DFT results

With harmonic transition-state theory on optB88-vdW//rev-vdW-DF2, we obtain for the reaction HCOOH* → HCO* + OH* on Ru(0001) precovered with 3.1 Me-amd per nm² (1.59 nm² cell, Me-amd: N,N'-dimethylacetamidinate) (remark: the same calculation in rev-vdW-DF2 missed its lab check on clean surfaces' barriers; an adsorbed state may be short-lived) a log10 kb (s⁻¹ per site, unit coverages) at 300 °C of 3.6.
Calculations on the reaction Co(tmeda)(C2H5)Cl* → Co(tmeda)Cl* + C2H5* on Co(0001) (tmeda: tetramethylethylenediamine) with harmonic transition-state theory on optB88-vdW//rev-vdW-DF2 (remark: the same calculation in rev-vdW-DF2 missed its lab check on barriers; a pose with a barely broken bond is lower; the path may rise further; the barrier may be far too high, as the path may not begin at the reactant's lowest pose; only an estimate, as no saddle converged) yield a log10 kb (s⁻¹ per site, unit coverages) at 300 °C of -3.4.
Calculations on the splitting of adsorbed H2 into 2 adsorbed hydrogen atoms on the rhodium (111) surface carrying 4.0 CHC species per square nanometer (supercell area of 1.01 nm²) with harmonic transition-state theory on RPBE//rev-vdW-DF2 (remark: the surface itself rearranges) yield a log10 kb (s⁻¹ per site, unit coverages) at 300 °C of 5.9 and a decadic logarithm of the reactive sticking coefficient at 300 °C in the absence of blocking by the layer of -1.7.
With harmonic transition-state theory on r2SCAN+rVV10//rev-vdW-DF2, we obtain for WOF4* + Si(CH3)3* → WOF3* + SiF(CH3)3* on W(110) (remark: the same calculation in rev-vdW-DF2 missed its lab check on barriers; the path may rise further; only an estimate, as no saddle converged; further bonds break past the saddle) a log10 kb (s⁻¹ per site, unit coverages) at 300 °C of -0.5.
Calculations on SiHCl3* → SiHCl2* + Cl* on Mo-precovered, Si-terminated tetragonal MoSi2(112) (19.4 Mo/nm²) (supercell area of 1.24 nm²) with harmonic transition-state theory on RPBE//rev-vdW-DF2 (remark: the surface itself rearranges; the layer rearranges into a lower form than its reference; a pose with a barely broken bond is lower; an adsorbed state may be short-lived; no saddle was found on the path; further bonds break past the saddle) yield a log10 kb (s⁻¹ per site, unit coverages) at 300 °C of -19.5.
With harmonic transition-state theory on RPBE//rev-vdW-DF2, we obtain for the reaction Al(acac)(CH3)2* → Al(acac)(CH3)* + CH3* on Pt(111) (acac: acetylacetonate) a log10 kb (s⁻¹ per site, unit coverages) at 300 °C of -3.4 and a log10 of the fraction of gas-phase collisions with the surface that lead to reaction at 300 °C of -13.7.
Calculations on the reaction cyclo[C(CH3)(NCH3)N(CH3)Si]* → SiC(CH3)(NCH3)2* on Ni/Si-terminated NiSi(010) (axes b < a < c) with harmonic transition-state theory on optB88-vdW//rev-vdW-DF2 (remark: the same calculation in rev-vdW-DF2 missed its lab check on barriers; the surface itself rearranges; a pose that displaces a surface atom is lower; the barrier may be far too high, as the path may not begin at the reactant's lowest pose) yield a log10 of the reverse rate constant in s⁻¹ at 300 °C of 8.7.
Calculations on the surface reaction AlH3Cl_ads → AlH2Cl_ads + H_ads on single-crystal Mo(110) with harmonic transition-state theory on optB88-vdW//rev-vdW-DF2 (remark: the same calculation in rev-vdW-DF2 missed its lab check on barriers; the path may not begin at the reactant's pose; no saddle was found on the path) yield a log10 kb (s⁻¹ per site, unit coverages) at 300 °C of 7.3.
With harmonic transition-state theory on rev-vdW-DF2, we obtain for the splitting of surface-bound SiH2I2 into adsorbed SiHI2 and one hydrogen adatom on the silicon-terminated (110) face of Mo3Si precovered with 8.9 chlorine atoms per square nanometer (supercell area of 1.35 nm²) (remark: this method missed its lab check on clean surfaces' barriers; the surface itself rearranges; the barrier may be too high, as the path starts above the reactants' lowest state; the layer rearranges into a higher form than its reference, and a lower one may exist) a log10 kb (s⁻¹ per site, unit coverages) at 300 °C of -1.8.
Calculations on the splitting of adsorbed CH2N into adsorbed HCN and one hydrogen adatom on the Al-terminated (001) face of theta-phase CuAl2 precovered with nitrogen at an areal density of 8.2 atoms/nm² (supercell area of 1.46 nm²) with harmonic transition-state theory on RPBE//rev-vdW-DF2 (remark: the surface itself rearranges; the layer rearranges into a higher form than its reference, and a lower one may exist; the layer rearranges into a lower form than its reference; the layer has a lower arrangement that the search missed; the search may have missed a lower arrangement of the layer; may include a further rebuilding of the surface) yield a log10 kb (s⁻¹ per site, unit coverages) at 300 °C of 9.2.
With harmonic transition-state theory on r2SCAN+rVV10//rev-vdW-DF2, we obtain for SiH3Cl* → SiH3* + Cl* on Si-terminated CoSi2(111) with 3.4 EtCp nm⁻² preadsorbed (supercell area of 1.49 nm²) (remark: the same calculation in rev-vdW-DF2 missed its lab check on clean surfaces' barriers; the layer rearranges into a lower form than its reference; the surface itself rearranges; the layer has a lower arrangement that the search missed; no saddle, and the path may rise further) a log10 kb (s⁻¹ per site, unit coverages) at 300 °C of -5.6.
With harmonic transition-state theory on optB88-vdW//rev-vdW-DF2, we obtain for the reaction Ir(C2H4)2(Cp)* → Ir(cyclo[CCHCHCHCH])(C2H4)2* + H* on Ir(100) (remark: the same calculation in rev-vdW-DF2 missed its lab check on barriers; an adsorbate's ring lies on the surface, and has nearly left its metal) a log10 kb (s⁻¹ per site, unit coverages) at 300 °C of -21.8.
With harmonic transition-state theory on optB88-vdW//rev-vdW-DF2, we obtain for the reaction SiH3CH3* → CH3* + SiH3* on Si-terminated C54-TiSi2(111) precovered with 5.9 I per nm² (supercell area of 1.36 nm²) (remark: the same calculation in rev-vdW-DF2 missed its lab check on clean surfaces' barriers; the surface itself rearranges; the layer has a lower arrangement that the search missed; DFT didn't follow the whole path) a log10 kb (s⁻¹ per site, unit coverages) at 300 °C of -1.0.
Calculations on W–Cl bond scission in WCl* to give W* and Cl* on Si-terminated tetragonal WSi2(112) in the presence of 14.5 preadsorbed O per nm² (supercell area of 1.24 nm²) with harmonic transition-state theory on RPBE//rev-vdW-DF2 (remark: the surface itself rearranges; the layer rearranges into a higher form than its reference, and a lower one may exist; an adsorbed state may be short-lived; the layer has a lower arrangement that the search missed; the barrier may be too high, as the path starts above the reactants' lowest state; may include a further rebuilding of the surface; no saddle, and the path may rise further) yield a log10 kb (s⁻¹ per site, unit coverages) at 300 °C of -5.5.
Calculations on the dissociative step Si2Cl6* → 2 SiCl3* on the Si-terminated NbSi2(10-12) slab precovered to 3.9 Si nm⁻² (supercell area of 1.53 nm²) with harmonic transition-state theory on r2SCAN+rVV10//rev-vdW-DF2 (remark: the same calculation in rev-vdW-DF2 missed its lab check on clean surfaces' barriers; the surface itself rearranges; the search may have missed a lower arrangement of the layer; DFT didn't follow the whole path) yield a log10 kb (s⁻¹ per site, unit coverages) at 300 °C of -6.4.
Calculations on the reaction SiHCl3* → SiCl3* + H* on Ni-terminated δ-Ni2Si(100) (axes b < a < c) precovered with 2.9 PF3 per nm² (1.05 nm² cell) with harmonic transition-state theory on RPBE//rev-vdW-DF2 (remark: the layer rearranges into a higher form than its reference, and a lower one may exist) yield a log10 kb (s⁻¹ per site, unit coverages) at 300 °C of 10.2 and a decadic logarithm of the reactive sticking coefficient at 300 °C in the absence of blocking by the layer of -5.9.
Calculations on the reaction Ni(tmeda)(C2H5)Cl* → Ni(tmeda)Cl* + C2H5* on Al-terminated NiAl(100) (tmeda: tetramethylethylenediamine) with harmonic transition-state theory on r2SCAN+rVV10//rev-vdW-DF2 (remark: the same calculation in rev-vdW-DF2 missed its lab check on barriers; no saddle, as the path falls straight to the products) yield a log10 kb (s⁻¹ per site, unit coverages) at 300 °C of -10.4.
Calculations on the reaction CHC* → CH* + C* on Ru/Si-terminated CsCl-type RuSi(110) precovered with 14.4 Si per nm² (supercell area of 0.97 nm²) with harmonic transition-state theory on rev-vdW-DF2 (remark: this method missed its lab check on clean surfaces' barriers; the surface itself rearranges; an adsorbed state may be short-lived) yield a log10 kb (s⁻¹ per site, unit coverages) at 300 °C of -11.3.
Calculations on the splitting of surface-bound SiH2Cl2 into adsorbed SiHCl2 and one hydrogen adatom on the silicon-terminated (10-12) face of TaSi2 precovered with 6.5 iodine atoms per square nanometer (supercell area of 1.53 nm²) with harmonic transition-state theory on rev-vdW-DF2 (remark: this method missed its lab check on clean surfaces' barriers; the surface itself rearranges; the layer rearranges into a higher form than its reference, and a lower one may exist; an adsorbed state may be short-lived; the barrier may be too high, as the path starts above the reactants' lowest state; the search may have missed a lower arrangement of the layer) yield a log10 kb (s⁻¹ per site, unit coverages) at 300 °C of -3.4.
With harmonic transition-state theory on r2SCAN+rVV10//rev-vdW-DF2, we obtain for the reaction Al(MeCp)I* → Al(MeCp)* + I* on Al-terminated D023-ZrAl3(110) (remark: the same calculation in rev-vdW-DF2 missed its lab check on barriers; no saddle was found on the path) a log10 kb (s⁻¹ per site, unit coverages) at 300 °C of 11.1.
With harmonic transition-state theory on r2SCAN+rVV10//rev-vdW-DF2, we obtain for Hf(NH3)Br2(ads) → Hf(NH3)Br(ads) + Br(ads) on HfN(100) with mixed Hf/N termination (remark: the same calculation in rev-vdW-DF2 missed its lab check on barriers; a lower minimum than the products' lies just after the saddle) a log10 kb (s⁻¹ per site, unit coverages) at 300 °C of 10.3.
Calculations on SiH3Cl* → SiH2Cl* + H*, Co/Si-terminated CoSi(100), 3.2 Me-amd nm⁻² precoverage (1.56 nm² cell, Me-amd: N,N'-dimethylacetamidinate) with harmonic transition-state theory on optB88-vdW//rev-vdW-DF2 (remark: the same calculation in rev-vdW-DF2 missed its lab check on clean surfaces' barriers; the layer rearranges into a lower form than its reference; the layer has a lower arrangement that the search missed; the surface itself rearranges; the layer rearranges into a higher form than its reference, and a lower one may exist) yield a log10 kb (s⁻¹ per site, unit coverages) at 300 °C of 6.9.